Computed values

Ga6PN5 in P31m; GGA-PBEsol; compression modulus: 161 GPa
trigonal HgS₂Zn in #156; SevenNet-0 (machine-learned potential); compression modulus: 53 GPa
cubic Ag₃Al in #225; r²SCAN; compression modulus: 109 GPa
trigonal AuCuSn₂ in #164; PET-OMAD-S (machine-learned potential); compression modulus: 85 GPa
monoclinic Ge₃N₈Sn₃ in #6; MACE-MPA-0 (machine-learned potential); compression modulus: 126 GPa
monoclinic N₄NbTa₂Zr in #10; MACE-MPA-0 (machine-learned potential); compression modulus: 321 GPa
monoclinic AsB₅N₂P₂ in #8; MACE-MPA-0 (machine-learned potential); compression modulus: 187 GPa
PtS2 in P-3m1; optB88-vdW (remark: doubtful: it relaxed to a cell whose proportions differ from the given one's by over 8%); compression modulus: 51 GPa
diamond-cubic Si in Fd-3m, at 8 GPa; GGA-PBE; compression modulus: 119 GPa; vs experiment: Si (cubic diamond, Fd-3m) at ambient pressure: bulk modulus = 98 GPa (298 K)
monoclinic Co₂GePt₂Si in #6; PET-OMat-S (machine-learned potential); compression modulus: 184 GPa
rock salt scandium bismuthide; GGA-PBE; compression modulus: 59 GPa
monoclinic CGe₄ in #12; GFN1-xTB (tight binding); compression modulus: 88 GPa
orthorhombic SiTa in #65; PET-MAD-S 1.6 (machine-learned potential); compression modulus: 168 GPa
cubic Au₂Na in #227; DFT-LDA; compression modulus: 95 GPa
rhombohedral Au₅Sn in #155; GGA-PBEsol; compression modulus: 147 GPa
InBaH3 in Pm-3m; SevenNet-0 (machine-learned potential); compression modulus: 32 GPa